formula, case, method, Zn–N(amino) WBI, Wiberg bond order from Zn to the ligand's alcohol OH, Wiberg bond order of the Zn–hydroxide bond, WBI(Zn–OH₂)
aqueous [Zn(C2H7NO)(OH)(H2O)]⁺, "distorted tetrahedral, singlet, ligand bound by 1 alcohol OH and 1 amine N, protonated at coordinated alcohol O; ligand, in any protonation state: ethanolamine", ωB97M-V/SMD//B3LYP-D4 with no outer waters, 0.20, 0.10, 0.29, 0.12